Computed values

[DFT-PBEsol] Sr3P4 in Fdd2, (010) surface, 12.9 Å film: electron affinity = 2.40 eV
[DFT-PBE] As2In5Sb3 in I-4m2, (100) surface plane, 6.9 Å thick film: electron affinity = 4.33 eV
[DFT-PBEsol] SnSi2Ge3 in Imm2, (010) surface, 18.2 Å film, hydrogen-capped: electron affinity = 3.71 eV
[DFT-r2SCAN] AsB3PSb in P3m1, (11-20) surface plane, 6.8 Å thick film: electron affinity = 4.73 eV
[DFT-PBE] AlGa5S3Se3, 2D sheet (remark: doubtful): electron affinity = 4.10 eV
[DFT-PBE] PtSe4Zr, 2D sheet: electron affinity = 4.84 eV
[DFT (LDA)] diamond cubic Si, (111) surface plane, H-terminated 9.4 Å slab: electron affinity = 3.90 eV
[DFT-PBEsol] ilmenite-type MgO3Sn in R-3, (0001) surface plane, 18.8 Å thick film: electron affinity = 3.31 eV
[DFT-PBEsol] CaO, (001) slab, thickness: approx. 14 Å: electron affinity = 1.05 eV
[DFT-r2SCAN] ScAlN2 in P4/mmm, (110) surface, 4.3 Å film: electron affinity = 2.23 eV
[PBEsol+D3(BJ)] rh-In2O3, (0001) surface plane, 9.8 Å thick film: electron affinity = 5.34 eV [experiment: In2O3 (Ia-3): electron affinity 4.5 eV]
[DFT-PBE] F2LaN2Ta in Cmc21, (110) surface plane, 7.5 Å thick film: electron affinity = 2.20 eV